Task: estimate the PBEsol result for Al3BAs3Sb in P3m1 (on the lattice of Al3BP3Sb).
Answer: density of states within about 0.2 eV of the Fermi level 0.130 states/eV per atom

Task: estimate the r²SCAN result for Cs2Li4BrCl5 in #121.
Answer: electron effective mass 0.71 electron masses

Q: What does r²SCAN+D3(BJ)-ATM give for aluminum niobate in #216 (remark: doubtful)?
A: The hole mass (harmonic mean over directions) is 2.346 m_e.

Q: What does HSE06 give for BaPd2Sn2 in #12 (+1.6% [100] uniaxial strain)?
A: The density of states within about 0.2 eV of the Fermi level is 0.459 states/eV per atom, the energy relative to the unstrained cell is 1.216 meV/atom and the uniaxial stress, positive in tension is 0.798 GPa.

Q: What does r²SCAN give for In2CuGa3O6 in #12 (-1.5% equibiaxial strain in (001))?
A: The longest distance from O to its first shell of neighbours is 2.224 Å and the strain normal to the (001) plane is 0.546 %.

Task: estimate the HSE06 result for InGa2Al2Sb5 in #8.
Answer: computed band gap 1.09 eV

Task: estimate the HISS result for MgZn4Se2Te3 in #160 (lattice fixed to that of MgCd4Se2Te3).
Answer: computed smallest direct gap 1.338 eV

Q: What does r²SCAN give for TiMo4Al3 in #139 (lattice fixed to that of TiCu4Al3)?
A: The lowest optical phonon at the zone centre (negative if imaginary) is -67.31 cm⁻¹.

Q: What does PET-OMat-S (machine-learned potential) give for KAgCu2Br4 in #23?
A: The lowest optical phonon at the zone centre (negative if imaginary) is 31.46 cm⁻¹.

Q: What does BLYP give for TiTa3Zr2N6 in R32?
A: The volume is 11.4 Å³ per atom.

Q: What does HSE06 give for Ba2NiGe in #160 (lattice fixed to that of Ba2PdGe)?
A: The density of states within about 0.2 eV of the Fermi level is 0.443 states/eV per atom and the mean Fermi velocity is 3.587 10⁵ m/s.

Task: estimate the vdW-DF result for CoCuPd8 in #65 (pressure: 6 GPa).
Answer: density of states within about 0.2 eV of the Fermi level 1.531 states/eV per atom, spin polarisation near the Fermi level -39.43 % and largest spin moment on one atom 2.036 μB